DFT results

## luzonite Ga3AlAs4 [No. 215], Mo-for-Ga substitution (MoGa), alloy with an ordered atomic arrangement
r2SCAN results
net atomic charge of Mo from Bader analysis, defect charge state +1: 0.96 e
net atomic charge of Mo from Bader analysis, defect charge state -1: 0.69 e